## BeCdHgS3 (Cm)
PET-MAD-S 1.6 (machine-learned potential) results
bulk modulus: 68 GPa

## Sr2FeIr4Ge3 (P-4m2)
vdW-DF-C09 results
density of states within about 0.2 eV of the Fermi level: 0.572 states/eV per atom
spin polarisation near the Fermi level: -33.90 %
largest spin moment on one atom: 2.806 μB